{"formula": "(0001)-oriented wurtzite-phase ZnO, surface-hydroxylated to 5.6 bridging OH groups/nm²", "case": "surface Zn atom (bonded to 3 O, and to P of the adsorbate; 1.4 Å below the adsorbate-free surface's top heavy atom) beside intact adsorbed PH3, coverage 0.92 per nm²", "xc": "r²SCAN ΔSCF on r²SCAN+rVV10 geometries", "remark": "its lab check passed, but had no case like this; the slab has an unscreened polarization field; the slab's own field lowers the top's lines by roughly 0.2 eV against the substrate's; its calibration, in a metal, may not carry over; a bond of the surface opens", "core-level Zn 2p3/2 binding energy (from the vacuum level of the adsorbate-free surface, calibrated to one measured line) [eV]": 1024.52}